Simulation summary

2H-MoS2, Zn_i defect; hybrid DFT (HSE06) (remark: a lower state may be missing; this method missed its lab check); charge-state transition level (2+/+) under the CBM: 0.78 eV; charge-state transition level (+/0) under the CBM: 0.46 eV
interstitial O in amorphous In-Zn oxide (In:Zn = 2:1), at a site where it rests at charge 0 as a peroxide ion, with O bonded to In at 2.21 Å, In at 2.37 Å, and O bonded to In at 2.18 Å, In at 2.18 Å; hybrid DFT (HSE06) (remark: a learned potential made the glass; not checked against measurements, and a related check on crystals missed; the RPA puts such levels lower in energy; one site in one model; includes a lasting rearrangement of the glass); charge-state transition level (0/2-) under the CBM: 0.58 eV
F-doped amorphous Ga-Zn-O (one F_O, Ga:Zn = 1:1), at an O site originally bonded to Ga at 1.85 Å, Ga at 1.89 Å, Zn at 2.12 Å, Zn at 2.25 Å; HISS (remark: a learned potential made the glass; not checked against measurements; one site in one model); charge-state transition level (+/-) under the CBM: 0.09 eV
interstitial O in amorphous InGaZnO4 of low density (5.53 g/cm³), at a site where it rests at charge 0 as a peroxide ion, with O bonded to Zn at 1.89 Å, In at 2.10 Å, and O bonded to Ga at 1.88 Å, Zn at 2.13 Å; DFT (r2SCAN) (remark: a learned potential made the glass; not checked against measurements, and a related check on crystals missed; the RPA puts such levels lower in energy; one site in one model); charge-state transition level (0/2-) under the CBM: 0.96 eV
rhombohedral YOF, Si_F defect; hybrid DFT (HSE06) (remark: the host's gap may be too narrow); charge-state transition level (0/-) under the CBM: 1.80 eV
interstitial H in amorphous In-Ga-Mg oxide (In:Ga:Mg = 1:1:1), mean over samples; hybrid DFT (HSE06) (remark: a learned potential made the glass; not checked against measurements; the RPA puts such levels lower in energy); charge transition level ε(+1/-1) below the CBM using the lowest-energy site of each charge state (-1 state restricted to the hydride): -0.60 eV; defect level +1/-1 below E_C (positive = below the CBM), with each charge state at its minimum-energy site: -0.19 eV
a-In2O3 with interstitial O, at a site where it rests at charge 0 as a peroxide ion, with O bonded to In at 2.20 Å, In at 2.49 Å, In at 2.58 Å, In at 2.65 Å, and O bonded to In at 2.21 Å, In at 2.27 Å, In at 2.31 Å; DFT (r2SCAN) (remark: a learned potential made the glass; not checked against measurements, and a related check on crystals missed; the RPA puts such levels lower in energy; one site in one model); charge-state transition level (0/2-) under the CBM: 0.40 eV
chlorine substituting for oxygen in amorphous indium gallium zinc oxide (In:Ga:Zn = 1:3:6), at an O site originally bonded to Ga at 1.82 Å, Ga at 1.83 Å, Zn at 1.98 Å; DD-PBE0 (remark: a learned potential made the glass; not checked against measurements; one site in one model; one of its charges may have a lower form; the ion has left its site, so it's more like an interstitial near a neutral vacancy; includes a lasting rearrangement of the glass); charge-state transition level (+/-) under the CBM: 0.41 eV
ordered Sc0.125Al0.875N (space group #8), Ta_i defect, an ordered alloy; r2SCAN with HSE06 band edges (remark: a lower state may be missing; spin-orbit coupling matters here, and is left out; less sure for a partly filled d or f shell; the host's gap may be too narrow); charge-state transition level (2+/+) under the CBM: 2.10 eV
alpha-GeSe (space group Pnma), Zr on Ge's site; hybrid DFT (HSE06) (remark: a less sure level; less sure for a partly filled d or f shell); charge-state transition level (+/0) under the CBM: 0.09 eV
nitrogen substituting for oxygen in amorphous indium gallium zinc oxide (In:Ga:Zn = 1:2:1), at an O site originally bonded to Ga at 1.82 Å, Ga at 1.87 Å, In at 2.08 Å; HSE06 (relaxed in HSE06) (remark: a learned potential made the glass; not checked against measurements, and a related check on crystals missed; the RPA puts such levels lower in energy; one site in one model; includes a lasting rearrangement of the glass); charge-state transition level (+/-) under the CBM: 0.99 eV
alpha-quartz GeO2 (space group P3121), Ru on Ge's site; hybrid DFT (HSE06) (remark: less sure for a partly filled d or f shell; a charge may not be stable; the host's gap may be too narrow); charge-state transition level (-/2-) under the CBM: 0.03 eV
Fe atom occupying the N lattice site of a freestanding h-BN single layer; r2SCAN+rVV10 (remark: the conduction band edge is a weakly bound state; such values missed their lab check); charge-state transition level (2+/+) under the CBM: 7.09 eV; charge-state transition level (+/0) under the CBM: 4.04 eV; charge-state transition level (0/-) under the CBM: 1.16 eV
interstitial hydrogen in amorphous tin zinc oxide (Sn:Zn = 1:1), 155-atom sample no. 2; hybrid DFT (HSE06) (remark: a learned potential made the glass; not checked against measurements; the RPA puts such levels lower in energy); defect level +1/-1 below E_C (positive = below the CBM), with each charge state at its minimum-energy site: -0.55 eV
interstitial hydrogen in amorphous indium hafnium zinc oxide (In:Hf:Zn = 3:1:2), mean over sites; DD-PBE0 (remark: a learned potential made the glass; not checked against measurements); (+1/-1) transition level below the conduction band minimum (only hydride configurations counted for charge -1): -0.28 eV
interstitial O2 molecule in a-GaZnO with Ga:Zn = 1:2, mean over sites beside voids; DD-PBE0 (remark: a learned potential made the glass; not checked against measurements, and a related check on crystals missed); charge-state transition level (0/2-) under the CBM: 1.21 eV; charge-state transition level (0/-) under the CBM: 1.24 eV; charge-state transition level (-/2-) under the CBM: 1.18 eV
oxygen vacancy in amorphous In–Ga–Zn–O (In:Ga:Zn = 1:3:2), 168-atom sample no. 1; HSE06 (relaxed in HSE06) (remark: a learned potential made the glass; not checked against measurements; the RPA puts such levels lower in energy; corrected for the glass's own relaxation); defect level +2/0 below E_C (positive = below the CBM), with each charge state at its minimum-energy site: -0.08 eV
interstitial H in amorphous In-Sn-Zn oxide (In:Sn:Zn = 1:1:1), 150-atom sample no. 3; HSE06 (relaxed in HSE06) (remark: a learned potential made the glass; not checked against measurements; the RPA puts such levels lower in energy); charge transition level ε(+1/-1) below the CBM using the lowest-energy site of each charge state (-1 state restricted to the hydride): -1.09 eV; defect level +1/-1 below E_C (positive = below the CBM), with each charge state at its minimum-energy site: -0.37 eV
chlorine substituting for oxygen in amorphous indium gallium zinc oxide (In:Ga:Zn = 1:4:1), mean over sites; HSE06 (relaxed in HSE06) (remark: a learned potential made the glass; not checked against measurements; some of its traps are shallow in r2SCAN, and may ionise in a larger cell); charge-state transition level (+/-) under the CBM: -0.44 eV
N-doped amorphous Ga-Zn-O (one N_O, Ga:Zn = 5:1), at an O site originally bonded to Ga at 1.84 Å, Ga at 1.86 Å, Ga at 2.01 Å; DFT (r2SCAN) (remark: a learned potential made the glass; not checked against measurements, and a related check on crystals missed; the RPA puts such levels lower in energy; one site in one model; may include the glass's own relaxation; includes a lasting rearrangement of the glass); charge-state transition level (+/-) under the CBM: 1.33 eV
trigonal Te, Mg_i defect; hybrid DFT (HSE06) (remark: an unsure finite-size correction; a lower state may be missing; spin-orbit coupling matters here, and is left out; this method missed its lab check); charge-state transition level (2+/0) under the CBM: 0.04 eV
chlorine substituting for oxygen in amorphous indium gallium zinc oxide (In:Ga:Zn = 10:1:1), at an O site originally bonded to In at 2.01 Å, In at 2.12 Å, In at 2.14 Å; hybrid DFT (HSE06) (remark: a learned potential made the glass; not checked against measurements; one site in one model; one of its charges may have a lower form; includes a lasting rearrangement of the glass); charge-state transition level (+/-) under the CBM: -0.96 eV
ferroelectric LiNbO3 (space group #161), Mo_Li defect; DD-RSH-CAM (remark: less sure for a partly filled d or f shell; a charge may not be stable); charge-state transition level (0/-) under the CBM: 0.83 eV
monoclinic As2Se3 (space group #14), Ta_i defect; DD-RSH-CAM (remark: a lower state may be missing; spin-orbit coupling matters here, and is left out; less sure for a partly filled d or f shell; a charge may not be stable; this method missed its lab check); charge-state transition level (-/2-) under the CBM: 0.02 eV
alpha-AlF3, W_Al defect; DD-RSH-CAM (remark: spin-orbit coupling matters here, and is left out; less sure for a partly filled d or f shell; a charge may not be stable; an unsure finite-size correction; the host's gap may be too wide); charge-state transition level (4-/5-) under the CBM: 0.07 eV
interstitial oxygen in amorphous indium gallium zinc oxide (In:Ga:Zn = 2:1:2), at a site where it rests at charge 0 as a peroxide ion, with O bonded to Ga at 2.12 Å, In at 2.23 Å, and O bonded to Ga at 1.94 Å, Zn at 1.97 Å; HISS (remark: a learned potential made the glass; not checked against measurements, and a related check on crystals missed; one site in one model); charge-state transition level (0/2-) under the CBM: 1.37 eV; charge-state transition level (0/2-) referenced to the VBM: 1.94 eV
Cl_O in a-Ga2O3, at an O site originally bonded to Ga at 1.81 Å, Ga at 1.89 Å, Ga at 1.90 Å; DD-PBE0 (remark: a learned potential made the glass; not checked against measurements; one site in one model; one of its charges may have a lower form; the ion has left its site, so it's more like an interstitial near a neutral vacancy; includes a lasting rearrangement of the glass); charge-state transition level (+/-) under the CBM: 0.70 eV
interstitial oxygen in amorphous indium gallium oxide (In:Ga = 1:1), at a site where it rests at charge 0 as a peroxide ion, with O bonded to Ga at 1.89 Å, In at 2.21 Å, and O bonded to In at 2.15 Å, Ga at 2.27 Å, In at 2.37 Å; hybrid DFT (HSE06) (remark: a learned potential made the glass; not checked against measurements, and a related check on crystals missed; the RPA puts such levels lower in energy; one site in one model); charge-state transition level (0/2-) under the CBM: 1.21 eV
fluorine substituting for oxygen in amorphous indium gallium zinc oxide (In:Ga:Zn = 5:1:6), at an O site originally bonded to Ga at 1.87 Å, Zn at 2.02 Å, Zn at 2.10 Å, Zn at 2.14 Å; DD-PBE0 (remark: a learned potential made the glass; not checked against measurements; one site in one model; one of its charges may have a lower form; may include the glass's own relaxation; includes a lasting rearrangement of the glass); charge-state transition level (+/-) under the CBM: -0.52 eV
F-doped amorphous Ga-Zn-O (one F_O, Ga:Zn = 1:5), at an O site originally bonded to Zn at 1.82 Å, Zn at 2.05 Å, Zn at 2.12 Å, Zn at 2.18 Å; HISS (remark: a learned potential made the glass; not checked against measurements; one site in one model; one of its charges may have a lower form); charge-state transition level (+/-) under the CBM: -0.12 eV
N-doped amorphous In-Ga-O (one N_O, In:Ga = 1:5), mean over 6 sites with 1 In + 2 Ga around the replaced O; hybrid DFT (HSE06) (remark: a learned potential made the glass; not checked against measurements, and a related check on crystals missed; the RPA puts such levels lower in energy); charge-state transition level (+/-) under the CBM: 1.25 eV
interstitial hydrogen in amorphous indium antimony oxide (In:Sb = 5:1), mean over sites; DFT (r2SCAN) (remark: a learned potential made the glass; not checked against measurements; the RPA puts such levels lower in energy; some of its traps are shallow in r2SCAN, and may ionise in a larger cell); charge-state transition level (+/-) under the CBM: -1.00 eV; (+1/-1) charge transition level below the conduction band minimum, after any downhill hop in each charge state: -1.04 eV